Simulation summary

Within HSE06, hexagonal GaHf$_{4}$GeC$_{2}$ (P$\bar{6}$m2) is found to have a calculated VBM–CBM gap of 0.00 eV.